DFT results

amorphous HfO2 with 6.7 OH per nm², B atom (bonded to 3 F, and to O of the surface) of intact adsorbed BF3, coverage 0.84 per nm² | HSE06 ΔSCF on r2SCAN+rVV10 geometries (remark: not checked against measurements; one small patch, and a learned potential made the glass; a bond of the surface opens) | B 1s binding energy shift relative to B bonded to 3 F in gas-phase BF$_{3}$ -4.31 eV
α-cristobalite SiO2(101) with 2.4 OSiMe3 and 2.4 OH per nm², B atom (bonded to 3 Cl, and to O of the surface) of intact adsorbed BCl3, coverage 0.61 per nm² | r2SCAN ΔSCF on r2SCAN+rVV10 geometries (remark: not checked against measurements; one of several forms of this termination; at best metastable, as a reacted form is lower) | B 1s binding energy shift relative to B bonded to 3 Cl in gas-phase BCl$_{3}$ -1.62 eV | initial-state term of ΔE$_{B}$(B 1s) relative to B attached to 3 Cl in BCl$_{3}$ gas -0.60 eV | final-state contribution to the B 1s core-level shift relative to B bonded to 3 Cl in gas-phase BCl$_{3}$ -1.02 eV